Calculated properties

Task: estimate the DFT-HSE06 result for the wurtzite polymorph of Zn$_{0.67}$Mg$_{0.33}$O with S substituting for 8.33 of every 100 anions (fully relaxed, single Zn$_{32}$Mg$_{16}$O$_{44}$S$_4$ SQS) (remark: the same calculation in r2SCAN+rVV10 missed its lab check).
Answer: high-frequency relative permittivity ε$_∞$ perpendicular to c 3.52 and high-frequency dielectric constant parallel to the c axis 3.61

Q: What does r²SCAN+rVV10 give for wurtzite GaN with P on 8.33% of the anion sites (stress-free, Ga48P4N44 cell) (remark: this method missed its lab check)?
A: The high-frequency relative permittivity ε$_∞$ perpendicular to c is 5.84 and the high-frequency dielectric constant parallel to the c axis is 6.14.

Q: What does DFT-PBEsol give for wurtzite ZnO with Cd on 8.33% of the cation sites ((0001) film at -2% biaxial strain, one quasi-random Zn44Cd4O48 cell) (remark: the same calculation in r2SCAN+rVV10 missed its lab check; the gap is narrow, which makes responses unsure)?
A: The high-frequency relative permittivity ε$_∞$ perpendicular to c is 5.71 and the high-frequency dielectric constant parallel to the c axis is 5.80.

Q: What does DFT (LDA) give for wurtzite-type GaN with strontium substituted on 16.7% and tin on 16.7% of the cation sites (fully relaxed, single Ga$_{32}$Sr$_8$Sn$_8$N$_{48}$ SQS) (remark: the same calculation in r2SCAN+rVV10 missed its lab check; the gap is narrow, which makes responses unsure)?
A: The high-frequency relative permittivity ε$_∞$ perpendicular to c is 7.02 and the high-frequency dielectric constant parallel to the c axis is 7.24.

Task: estimate the r²SCAN+rVV10 result for wurtzite GaN with Sr on 8.33% of the cation sites and Sn on 8.33% of the cation sites (stress-free, one quasi-random Ga40Sr4Sn4N48 cell) (remark: this method missed its lab check).
Answer: high-frequency relative permittivity ε$_∞$ perpendicular to c 5.85 and high-frequency dielectric constant parallel to the c axis 6.02

Task: estimate the DFT-r2SCAN result for wurtzite-type GaN with magnesium substituted on 12.5% and tin on 12.5% of the cation sites (fully relaxed, single Ga$_{36}$Mg$_6$Sn$_6$N$_{48}$ SQS) (remark: the same calculation in r2SCAN+rVV10 missed its lab check).
Answer: high-frequency relative permittivity ε$_∞$ perpendicular to c 5.63 and high-frequency dielectric constant parallel to the c axis 5.86

Q: What does r²SCAN+rVV10 give for the wurtzite polymorph of GaN with P substituting for 2.08 of every 100 anions (no applied stress or strain, modeled with a Ga$_{48}$PN$_{47}$ cell) (remark: this method missed its lab check)?
A: The high-frequency relative permittivity ε$_∞$ perpendicular to c is 5.50 and the high-frequency dielectric constant parallel to the c axis is 5.68.